Computed values

| crystal | space group | theory | result |
|---|---|---|---|
| Ti4TaC5 | I4/m | r²SCAN | interband ε2 (3 eV) 19; interband ε2 (5 eV) 11 |
| Ta4NbRu3 | P4/mmm | r²SCAN | absorption of a small sphere in water (400 to 700 nm) 8.4 μm²/μm³; absorption of a small sphere in water (700 to 1350 nm) 3.3 μm²/μm³ |
| CaFeCuC | P4/nmm | r²SCAN | nearest neighbours (Fe–C) 1.91 Å; nearest neighbours (Cu–Cu) 2.43 Å; nearest neighbours (Ca–C) 2.91 Å |
| BaSrCaWO6 | P-1 | r²SCAN | energy above hull 14 meV/atom; cohesive energy 6.14 eV/atom; density 6.29 g/cm³; formation energy with spin-orbit coupling -3.046 eV/atom |
| HgHfS2 | R3m | HSE | computed band gap 0.41 eV |
| TlClO4 | Pnma | r²SCAN | mean Bader charge (Tl) 0.91 e; mean Bader charge (Cl) 3.29 e; mean Bader charge (O) -1.05 e |
| TaPt3Al2 | P4/mmm | r²SCAN | absorption of a small sphere in water (400 to 700 nm) 17 μm²/μm³; absorption of a small sphere in water (700 to 1350 nm) 5.7 μm²/μm³ |
| ZrNbMn4 | C2/m | r²SCAN | energy of formation -0.10 eV/atom |
| KCe2Cl6 | C2/c | r2SCAN+U | mean electron mass 31.00 m_e |
| BaPtAu11 | C2/m | r²SCAN | volume 19.5 Å³/atom |
| Rb3AuPb4 | Pmmn | r2SCAN shifted to the HSE06 gap | refractive index at 589 nm (along a) 3.26; refractive index at 589 nm (along b) 3.91; refractive index at 589 nm (along c) 4.01 |
| lead diiodate (Pb(IO3)2) | P21/c | r2SCAN shifted to the HSE06 gap | onset of direct absorption at 1 per μm 4.60 eV; computed onset above band gap 0.06 eV; onset of direct absorption at 10 per μm 4.76 eV; direct absorption at 589 nm 0.00 per μm; efficiency of an ideal solar cell 0.5 μm thick by direct absorption 0.0 % |
| calcium subnitride (Ca2N) | R-3m | r2SCAN+rVV10 | resistivity times mean free path along worst axis 311 ×10⁻¹⁶ Ω m² |
| CsLiHfSe3 | P21/m | r2SCAN+rVV10 | computed least direct gap 1.48 eV; computed band gap with spin-orbit coupling 1.37 eV |
| ScFeRuSi2 | I-4m2 | r²SCAN | mean Bader charge (Sc) 1.63 e; mean Bader charge (Fe) 0.13 e; mean Bader charge (Ru) -1.18 e; mean Bader charge (Si) -0.29 e |
| CoGaGe | P4/nmm | r²SCAN | colour CIELAB (L*) 71; colour CIELAB (a*) 0.00; colour CIELAB (b*) 0.00; colour CIELAB (C*) 1 |
| CdZnTe2 | P3m1 | r2SCAN+rVV10 | computed least direct gap 1.25 eV; computed band gap with spin-orbit coupling 0.98 eV |
| Sb2Se | C2/m | r2SCAN+rVV10 | bulk modulus 60 GPa |
| Ca2MnSbO6 | P-1 | r2SCAN+U | shear modulus 82.4 GPa; Young's modulus 210 GPa; Poisson ratio 0.27; density 5.00 g/cm³; hydrostatic bulk modulus 152 GPa; universal anisotropy index 0.31 |
| KBCF6 | P21/c | r²SCAN | mean Bader charge (K) 0.93 e; mean Bader charge (B) 2.42 e; mean Bader charge (C) 1.27 e; mean Bader charge (F) -0.77 e |
| ScAlB3 | Cmcm | r²SCAN | unscreened plasma energy of free electrons 4.77 eV; least unscreened plasma energy over polarisations 2.79 eV; lowest plasmon 20.56 eV; sunlight absorbed by an opaque piece 51 %; daylight through a 10 nm film 35 %; width of hyperbolic range 0.30 eV |
| YSc2Al2 | P4/mbm | r²SCAN | volume 22.8 Å³/atom |
| ZrTi2Te | Cmcm | r²SCAN | mean Bader charge (Zr) 1.08 e; mean Bader charge (Ti) 0.36 e; mean Bader charge (Te) -1.80 e |
| IrPtGa4 | I41/amd | r²SCAN | interband ε2 (0.5 eV) 86; interband ε2 (0.75 eV) 38; interband ε2 (1 eV) 36; interband ε2 (1.25 eV) 23; interband ε2 (1.5 eV) 14; interband ε2 (2 eV) 5.6 |